Calculated properties

We ran RPBE on Al substituting for Cu at the (101)[010] symmetric tilt grain boundary in θ-CuAl2 (1.08 solute atoms per nm²) (remark: not checked against measurements; a lower structure of the clean boundary exists; the solute's site lies off the boundary plane) and found that its segregation energy at the most favourable site relative to the corresponding bulk CuAl₂ site, negative if bound is -0.01 eV.